First-principles data

LaZnPO (P4/nmm), (100) plane strained biaxially by -1% by DFT-PBE => hole mass (harmonic mean over directions) 0.410 m_e, energy relative to the unstrained cell 1.947 meV/atom, mean in-plane stress, positive in tension -1.623 GPa
alpha-PbO2-type germanium oxide by DFT-PBEsol (remark: doubtful) => energy relative to the P3221 structure -51.96 meV/atom